Computed values

Task: estimate the LAK on r2SCAN geometries result for an In atom (bonded to 6 O; 3.56 Å from the defect) at an O vacancy holding one H (charge +1; as H on metal; the missing O was bonded to 1 In, 1 Ga and 1 Zn; nearest metals Zn at 1.9 Å, In at 2.1 Å, Ga at 2.7 Å, Zn at 3.4 Å and Zn at 3.4 Å) in low-density a-InGaZnO$_{4}$ (ρ = 5.53 g/cm³) (remark: such values missed their lab check, which had only other elements; a learned potential made the glass; includes a lasting rearrangement of the glass; the sign means little, as η is near 1).
Answer: quadrupole coupling C_Q of ¹¹⁵In -191 MHz